| Crystal | Space group | Case | Theory | Result |
|---|---|---|---|---|
| VO(PO4) | P-1 | - | r2SCAN+rVV10 | magnetization M 0.00 Bohr magnetons per atom |
| Na2FeO3 | C2/m | double counting: following, kelvin: 600 | PBEsol+DMFT at 600 K | proportion of states on the magnetic ions at that gap's poorer edge 40 % |
| PtCoO₃ | Fddd, No. 70 | - | r2SCAN+U | calculated band gap E_g 1.53 eV |
| Pb2ZnWO6 | I4mm | - | r2SCAN+rVV10 | E_f -1.84 eV atom⁻¹ |
| Li₃NbO₄ (lithium orthoniobate) | P2/c, No. 13 | - | HSE | magnetization M 0.00 Bohr magnetons per atom |
| CrCuRb₂F₆ | Fm3̄m, No. 225 | - | r2SCAN+U | magnetization M 0.00 Bohr magnetons per atom |
| CoFe₃Mn₂B₂ | Amm2, No. 38 | - | r²SCAN | E_f -0.25 eV atom⁻¹ |
| AuBiOBr₂ | Cmme, No. 67 | - | r2SCAN+rVV10 | calculated band gap E_g 0.59 eV |